Calculated properties

* MgGeP2 [I-42d], In substituting for Mg, 1 in 10: MACE-MPA-0 (machine-learned potential) substitutional energy 1.2 eV
* BeAg₂I₄(101) surface [I4̄2m], 11.2 Å thick film: hybrid DFT (HSE06) theoretical minimum direct band gap 3.867 eV
* ScZrN₂ [P4/mmm]: DFT (r2SCAN) DOS within ~0.2 eV of E_F 0.220 states/eV per atom, mean carrier speed at the Fermi energy 8.980 10⁵ m/s
* BaScSi(100) surface [P4/nmm], 11.9 Å thick film: WC (remark: doubtful: it includes the strain energy of another functional's geometry) γ_surf 0.9 J/m^2